orthorhombic SnZnCdO4 [#51] (-3% uniaxial strain along [001]) was studied in PBEsol, where its atomic volume equals 12.8 A^3/atom.